Calculated properties

[detailed balance with unit sticking on r²SCAN+rVV10//rev-vdW-DF2] AlI on Al-terminated Al3Ta(110) (remark: the same calculation in rev-vdW-DF2 missed its lab check on binding energies; the surface itself rearranges; some starts fell apart, so it may be short-lived): log10 of the rate constant for desorption in s⁻¹ at 200 °C = -4.2, log10 of the rate constant for desorption in s⁻¹ at 300 °C = -0.7, log10 of the rate constant for desorption in s⁻¹ at 400 °C = 1.8
[detailed balance with unit sticking on r²SCAN+rVV10//rev-vdW-DF2] H2O adsorbed on Al/Sc-terminated Al3Sc(111) (remark: the same calculation in rev-vdW-DF2 missed its lab check on binding energies): log10 of the rate constant for desorption in s⁻¹ at 200 °C = 6.3, log10 of the rate constant for desorption in s⁻¹ at 300 °C = 7.6, log10 of the rate constant for desorption in s⁻¹ at 400 °C = 8.6
[detailed balance with unit sticking on optB88-vdW//rev-vdW-DF2] Si2H6 on Si-terminated NiSi2(111) (remark: the same calculation in rev-vdW-DF2 missed its lab check on binding energies): log10 of the rate constant for desorption in s⁻¹ at 200 °C = 11.0, log10 of the rate constant for desorption in s⁻¹ at 300 °C = 11.6, log10 of the rate constant for desorption in s⁻¹ at 400 °C = 12.0
[detailed balance with unit sticking on RPBE//rev-vdW-DF2] N2H4 adsorbed on Rh(211) (remark: the same calculation in rev-vdW-DF2 missed its lab check on binding energies): log10 of the rate constant for desorption in s⁻¹ at 200 °C = 7.8, log10 of the rate constant for desorption in s⁻¹ at 300 °C = 9.3, log10 of the rate constant for desorption in s⁻¹ at 400 °C = 10.4
[detailed balance with unit sticking on optB88-vdW//rev-vdW-DF2] cyclo[CH(CH3)CH2CH2CH2CH2] adsorbed on Sc/Si-terminated ScSi(010) (axes c < a < b) (remark: the same calculation in rev-vdW-DF2 missed its lab check on binding energies): log10 of the rate constant for desorption in s⁻¹ at 200 °C = 9.9, log10 of the rate constant for desorption in s⁻¹ at 300 °C = 11.1, log10 of the rate constant for desorption in s⁻¹ at 400 °C = 11.9
[detailed balance with unit sticking on optB88-vdW//rev-vdW-DF2] SiH3CH2CHCH2 adsorbed on Ni-terminated δ-Ni2Si(100) (axes b < a < c) (remark: the same calculation in rev-vdW-DF2 missed its lab check on binding energies): log10 of the rate constant for desorption in s⁻¹ at 200 °C = -8.3, log10 of the rate constant for desorption in s⁻¹ at 300 °C = -3.5, log10 of the rate constant for desorption in s⁻¹ at 400 °C = -0.2
[detailed balance with unit sticking on r²SCAN+rVV10//rev-vdW-DF2] Rh(CH2CHCH2)3 adsorption on Si-terminated MnP-type RhSi(011), axes ordered b < a < c (remark: the same calculation in rev-vdW-DF2 missed its lab check on binding energies): log10 of the rate constant for desorption in s⁻¹ at 200 °C = 2.3, log10 of the rate constant for desorption in s⁻¹ at 300 °C = 5.0, log10 of the rate constant for desorption in s⁻¹ at 400 °C = 6.9
[detailed balance with unit sticking on RPBE//rev-vdW-DF2] Co(Me-amd)2 adsorbed on Co/Si-terminated CoSi(100), Me-amd: N,N'-dimethylacetamidinate (remark: the same calculation in rev-vdW-DF2 missed its lab check on binding energies): log10 of the rate constant for desorption in s⁻¹ at 200 °C = -1.1, log10 of the rate constant for desorption in s⁻¹ at 300 °C = 3.2, log10 of the rate constant for desorption in s⁻¹ at 400 °C = 6.2
[detailed balance with unit sticking on rev-vdW-DF2] CH3CHCH2 adsorbate on the silicon-terminated (112) face of tetragonal-phase MoSi2 (remark: this method missed its lab check on binding energies): log10 of the rate constant for desorption in s⁻¹ at 200 °C = 5.1, log10 of the rate constant for desorption in s⁻¹ at 300 °C = 7.3, log10 of the rate constant for desorption in s⁻¹ at 400 °C = 8.9
[detailed balance with unit sticking on RPBE//rev-vdW-DF2] adsorbed CHCCCH on Mo(110) (remark: the same calculation in rev-vdW-DF2 missed its lab check on binding energies): log10 of the rate constant for desorption in s⁻¹ at 200 °C = -30.2, log10 of the rate constant for desorption in s⁻¹ at 300 °C = -21.7, log10 of the rate constant for desorption in s⁻¹ at 400 °C = -15.8
[detailed balance with unit sticking on rev-vdW-DF2] SiF3I adsorbate on the silicon-terminated (112) face of tetragonal-phase WSi2 (remark: this method missed its lab check on binding energies): log10 of the rate constant for desorption in s⁻¹ at 200 °C = 12.8, log10 of the rate constant for desorption in s⁻¹ at 300 °C = 13.3, log10 of the rate constant for desorption in s⁻¹ at 400 °C = 13.6
[detailed balance with unit sticking on optB88-vdW//rev-vdW-DF2] SiClI3 adsorbed on the Si-terminated TiSi(210) surface (b < c < a) (remark: the same calculation in rev-vdW-DF2 missed its lab check on binding energies; an adsorbate has partly split; some starts fell apart, so it may be short-lived): log10 of the rate constant for desorption in s⁻¹ at 200 °C = -8.8, log10 of the rate constant for desorption in s⁻¹ at 300 °C = -4.4, log10 of the rate constant for desorption in s⁻¹ at 400 °C = -1.4
[detailed balance with unit sticking on rev-vdW-DF2] SiCl3OC(CH3)(CHC(CH3)(O)) adsorbed on Ru/Si-terminated CsCl-type RuSi(110) (remark: this method missed its lab check on binding energies; a lower, chelated state may have been missed): log10 of the rate constant for desorption in s⁻¹ at 200 °C = 7.5, log10 of the rate constant for desorption in s⁻¹ at 300 °C = 9.6, log10 of the rate constant for desorption in s⁻¹ at 400 °C = 11.1
[detailed balance with unit sticking on rev-vdW-DF2] SiCl3CH2CHCH2(ads) on CoSi2(110) with Co/Si termination (remark: this method missed its lab check on binding energies): log10 of the rate constant for desorption in s⁻¹ at 200 °C = 5.2, log10 of the rate constant for desorption in s⁻¹ at 300 °C = 7.6, log10 of the rate constant for desorption in s⁻¹ at 400 °C = 9.3
[detailed balance with unit sticking on r²SCAN+rVV10//rev-vdW-DF2] Pt(MeCp)(CH3)3 adsorbed on Si-terminated PtSi(011) (axes b < a < c) (remark: the same calculation in rev-vdW-DF2 missed its lab check on binding energies): log10 of the rate constant for desorption in s⁻¹ at 200 °C = 5.5, log10 of the rate constant for desorption in s⁻¹ at 300 °C = 7.7, log10 of the rate constant for desorption in s⁻¹ at 400 °C = 9.2
[detailed balance with unit sticking on rev-vdW-DF2] adsorbed N2O on W(110) (remark: this method missed its lab check on binding energies; some starts fell apart, so it may be short-lived): log10 of the rate constant for desorption in s⁻¹ at 200 °C = 8.0, log10 of the rate constant for desorption in s⁻¹ at 300 °C = 9.2, log10 of the rate constant for desorption in s⁻¹ at 400 °C = 10.0
[detailed balance with unit sticking on r²SCAN+rVV10//rev-vdW-DF2] SiF2 adsorbed on Si/Ti-terminated Ti5Si3(0001) (remark: the same calculation in rev-vdW-DF2 missed its lab check on binding energies; run without spin, with rev-vdW-DF2's change with spin added; the program warned about an electronic state): log10 of the rate constant for desorption in s⁻¹ at 200 °C = -14.2, log10 of the rate constant for desorption in s⁻¹ at 300 °C = -8.8, log10 of the rate constant for desorption in s⁻¹ at 400 °C = -4.9
[detailed balance with unit sticking on rev-vdW-DF2] SiCl3OCH(CH3)2 adsorbed on Si-terminated C49-TiSi2(021) (axes a < c < b) (remark: this method missed its lab check on binding energies): log10 of the rate constant for desorption in s⁻¹ at 200 °C = 11.9, log10 of the rate constant for desorption in s⁻¹ at 300 °C = 12.7, log10 of the rate constant for desorption in s⁻¹ at 400 °C = 13.3
[detailed balance with unit sticking on rev-vdW-DF2] Ir(EtCp)(chd) adsorbed on Ir(211), chd: 1,3-cyclohexadiene (remark: this method missed its lab check on binding energies): log10 of the rate constant for desorption in s⁻¹ at 200 °C = -33.9, log10 of the rate constant for desorption in s⁻¹ at 300 °C = -24.6, log10 of the rate constant for desorption in s⁻¹ at 400 °C = -18.1
[detailed balance with unit sticking on optB88-vdW//rev-vdW-DF2] Al(N(CH3)2)2(acac)* on Al–Ir-terminated IrAl(110), acac: acetylacetonate (remark: the same calculation in rev-vdW-DF2 missed its lab check on binding energies): log10 of the rate constant for desorption in s⁻¹ at 200 °C = -4.6, log10 of the rate constant for desorption in s⁻¹ at 300 °C = 0.3, log10 of the rate constant for desorption in s⁻¹ at 400 °C = 3.6
[detailed balance with unit sticking on rev-vdW-DF2] (CH3)2NNH2 on N-terminated ε-TaN(10-11) (remark: this method missed its lab check on binding energies): log10 of the rate constant for desorption in s⁻¹ at 200 °C = -3.0, log10 of the rate constant for desorption in s⁻¹ at 300 °C = 0.6, log10 of the rate constant for desorption in s⁻¹ at 400 °C = 3.1
[detailed balance with unit sticking on RPBE//rev-vdW-DF2] RuOF adsorbed on Ru(0001) (remark: the same calculation in rev-vdW-DF2 missed its lab check on binding energies): log10 of the rate constant for desorption in s⁻¹ at 200 °C = -23.5, log10 of the rate constant for desorption in s⁻¹ at 300 °C = -16.4, log10 of the rate constant for desorption in s⁻¹ at 400 °C = -11.4
[detailed balance with unit sticking on r²SCAN+rVV10//rev-vdW-DF2] cyclo[C(CH2CH3)CH2CH2CH2CH]* on Ni/Si-terminated NiSi(111) (remark: the same calculation in rev-vdW-DF2 missed its lab check on binding energies): log10 of the rate constant for desorption in s⁻¹ at 200 °C = -0.2, log10 of the rate constant for desorption in s⁻¹ at 300 °C = 3.1, log10 of the rate constant for desorption in s⁻¹ at 400 °C = 5.4
[detailed balance with unit sticking on rev-vdW-DF2] H2 adsorbed on Ni(111) (remark: this method missed its lab check on binding energies): log10 of the rate constant for desorption in s⁻¹ at 200 °C = 11.8, log10 of the rate constant for desorption in s⁻¹ at 300 °C = 12.2, log10 of the rate constant for desorption in s⁻¹ at 400 °C = 12.4
[detailed balance with unit sticking on optB88-vdW//rev-vdW-DF2] SiBr3N(CH3)2 adsorbed on Si-terminated Mo5Si3(110) (remark: the same calculation in rev-vdW-DF2 missed its lab check on binding energies): log10 of the rate constant for desorption in s⁻¹ at 200 °C = 10.1, log10 of the rate constant for desorption in s⁻¹ at 300 °C = 11.4, log10 of the rate constant for desorption in s⁻¹ at 400 °C = 12.3
[detailed balance with unit sticking on rev-vdW-DF2] Al(C2H5)2F(ads) on NiAl(110) with Al/Ni termination (remark: this method missed its lab check on binding energies): log10 of the rate constant for desorption in s⁻¹ at 200 °C = 2.8, log10 of the rate constant for desorption in s⁻¹ at 300 °C = 5.4, log10 of the rate constant for desorption in s⁻¹ at 400 °C = 7.2
[detailed balance with unit sticking on r²SCAN+rVV10//rev-vdW-DF2] SiCl3N(CH3)2 adsorbed on Si-terminated NbSi2(10-12) (remark: the same calculation in rev-vdW-DF2 missed its lab check on binding energies): log10 of the rate constant for desorption in s⁻¹ at 200 °C = 10.7, log10 of the rate constant for desorption in s⁻¹ at 300 °C = 11.9, log10 of the rate constant for desorption in s⁻¹ at 400 °C = 12.6
[detailed balance with unit sticking on r²SCAN+rVV10//rev-vdW-DF2] CH3OH on Si-terminated Mo3Si(110) (remark: the same calculation in rev-vdW-DF2 missed its lab check on binding energies): log10 of the rate constant for desorption in s⁻¹ at 200 °C = 8.2, log10 of the rate constant for desorption in s⁻¹ at 300 °C = 9.6, log10 of the rate constant for desorption in s⁻¹ at 400 °C = 10.5
[detailed balance with unit sticking on RPBE//rev-vdW-DF2] HCN on Al-terminated RuAl(100) (remark: the same calculation in rev-vdW-DF2 missed its lab check on binding energies): log10 of the rate constant for desorption in s⁻¹ at 200 °C = 9.3, log10 of the rate constant for desorption in s⁻¹ at 300 °C = 10.7, log10 of the rate constant for desorption in s⁻¹ at 400 °C = 11.7
[detailed balance with unit sticking on r²SCAN+rVV10//rev-vdW-DF2] N(CH3)3 on the γ-TiAl(110) surface terminated by Al (remark: the same calculation in rev-vdW-DF2 missed its lab check on binding energies; the slab's lower magnetic state isn't used): log10 of the rate constant for desorption in s⁻¹ at 200 °C = 5.4, log10 of the rate constant for desorption in s⁻¹ at 300 °C = 7.3, log10 of the rate constant for desorption in s⁻¹ at 400 °C = 8.6
[detailed balance with unit sticking on r²SCAN+rVV10//rev-vdW-DF2] CH3NCH2(ads) on HfN(100) with Hf/N termination (remark: the same calculation in rev-vdW-DF2 missed its lab check on binding energies; the program warned about an electronic state): log10 of the rate constant for desorption in s⁻¹ at 200 °C = -8.5, log10 of the rate constant for desorption in s⁻¹ at 300 °C = -4.1, log10 of the rate constant for desorption in s⁻¹ at 400 °C = -1.0
[detailed balance with unit sticking on rev-vdW-DF2] Al(CH3CH(CH2)CH3)2Cl adsorbed on Al-terminated θ-CuAl2(001) (remark: this method missed its lab check on binding energies): log10 of the rate constant for desorption in s⁻¹ at 200 °C = 1.6, log10 of the rate constant for desorption in s⁻¹ at 300 °C = 4.5, log10 of the rate constant for desorption in s⁻¹ at 400 °C = 6.5